DFT results

TiYNaO₄ (space group Pbcm) was studied in r²SCAN, where its modulus of rigidity equals 52.8 GPa, its modulus of elasticity in tension equals 138 GPa, its Poisson's ratio equals 0.31, its ρ equals 4.27 g/cm3, its bulk modulus equals 118 GPa and its universal anisotropic index equals 0.75. Ag₂NiCa₆ (space group P2₁/c) was studied in r²SCAN, where its average QTAIM atomic volume of Ca equals 20.4 Å³, its average QTAIM atomic volume of Ni equals 41.6 Å³ and its average QTAIM atomic volume of Ag equals 57.1 Å³. Within r²SCAN, Sn₆Ru₄Sc (space group I-42m) is found to have a volume of 20.7 Å^3/atom. Within r²SCAN, SnRu₅Ta₄ (space group P4/mmm) is found to have a reflectance (λ = 450 nm) of 54 %, a reflectance (λ = 550 nm) of 52 %, a reflectance (λ = 633 nm) of 48 % and a reflectance (λ = 650 nm) of 47 %. Pt₂TaTi (space group Cmmm) was studied in r²SCAN, where its second-order elastic constant C44 equals 134 GPa, its second-order elastic constant C55 equals 51.2 GPa and its second-order elastic constant C66 equals 139 GPa. Ru₄TbP₁₂ (space group Im-3) was studied in r²SCAN, where its average QTAIM atomic volume of Tb equals 16.1 Å³, its average QTAIM atomic volume of Ru equals 15.0 Å³ and its average QTAIM atomic volume of P equals 15.4 Å³. Within HSE, RbNpSe2 (space group R-3m) is found to have a calculated bandgap of 1.38 eV. Within r²SCAN, PdLuGe (space group Imm2) is found to have a volume of 18.5 Å^3/atom. Within r²SCAN, Ti4CrRh3 (space group P4/mmm) is found to have a second-order elastic constant C11 of 217 GPa, a second-order elastic constant C12 of 186 GPa, a second-order elastic constant C13 of 137 GPa, a second-order elastic constant C33 of 302 GPa, a second-order elastic constant C44 of 64.5 GPa and a second-order elastic constant C66 of 74.1 GPa. Within r2SCAN+U, TiNiFrOF₅ (space group Imma) is found to have a F 2p orbital occupancy per atom of 5.7 and a fluorine 2p band centre (filled states only, valence band top at zero) of -3.31 eV. Rb3PbMg2F9 (space group P-3m1) was studied in r²SCAN, where its hole effective mass in the ab plane equals 3.6 m_e. Within r2SCAN+rVV10, UPb₂K₃Se₆ (space group C2/m) is found to have a net magnetic moment μ of 0.00 μ_B/atom. Within r²SCAN, Co₄Nb₅P₄ (space group I4/m) is found to have a ΔH_f of -0.83 eV per atom. BiBa₄I₃ (space group P2/c) was studied in r2SCAN+rVV10, where its barium 5d density of states at the Fermi energy per eV per barium atom equals 0.82, its bismuth 6s density of states at the Fermi energy per eV per bismuth atom equals 0.004, its bismuth 6p density of states at the Fermi energy per eV per bismuth atom equals 0.094 and its iodine 5p density of states at the Fermi energy per eV per iodine atom equals 0.040. Within r²SCAN, In₃PtPd₂Y₃ (space group P-62m) is found to have a real part of the relative permittivity at 633 nm of 1.4 and an ε_2 at 633 nm of 18. β-Zn₂BaAs₂ was studied in r²SCAN, where its barium 5d density of states at the Fermi energy per eV per barium atom equals 0.006, its zinc 3d density of states at the Fermi energy per eV per zinc atom equals 0.00, its arsenic 4s density of states at the Fermi energy per eV per arsenic atom equals 0.00 and its arsenic 4p density of states at the Fermi energy per eV per arsenic atom equals 0.011. ZrRuIrSn (space group I-4m2) was studied in r²SCAN, where its compression modulus equals 211 GPa. Within r²SCAN, HfNb3Cr8 (space group P3m1) is found to have a hafnium 5d density of states at the Fermi energy per eV per hafnium atom of 0.23, a niobium 4d density of states at the Fermi energy per eV per niobium atom of 0.40 and a chromium 3d density of states at the Fermi energy per eV per chromium atom of 0.63. C₁₃H₁₀ClNO₃S (space group P-1) was studied in HSE, where its calculated smallest direct gap equals 4.58 eV and its calculated band gap in the presence of spin-orbit coupling equals 4.56 eV. Within r²SCAN, MgCa (space group Pm-3m) is found to have a plasma frequency of 6.09 eV, a square root of the mean-square Fermi velocity of 7.60 ×10⁵ m/s and a bulk resistivity × electron mean free path of 10.7 ×10⁻¹⁶ Ω m². Rb2ScV3F12 (space group R-3m) was studied in r2SCAN + SOC, where its magnetocrystalline anisotropy K equals -0.23 MJ/m³, its E_MCA equals -0.14 meV per magnetic atom and its spin part of the magnetisation equals 0.32 T. PuScRb₂O₆ (space group Fm-3m) was studied in r²SCAN, where its valence-band separation E_v1 − E_v2 within the VBM spin channel equals 0.00 eV. BiZr₃ (space group I-4) was studied in r²SCAN (remark: metallic, and in good metals electrons carry most of the heat), where its bulk-to-shear modulus ratio equals 2.30, its longitudinal speed of sound equals 4.39 km/s, its shear-wave speed c_s equals 2.30 km/s, its average sound velocity equals 2.57 km/s, its Debye temp. equals 265 K and its amorphous limit of the lattice thermal conductivity equals 0.60 W m-1 K-1. Sn-119 Mossbauer data on SnBa₂Te₂Se₂ (space group P2₁/m) was studied in r2SCAN+rVV10, where its Sn Mössbauer shift δ (w.r.t. CaSnO₃ or SnO₂) equals 1.60 mm/s, its electric quadrupole splitting at the tin nucleus equals 0.16 mm/s, its principal EFG component V_zz at the Sn site equals -1.93 ×10²¹ V/m² and its Sn quadrupolar asymmetry parameter η_Q equals 0.36.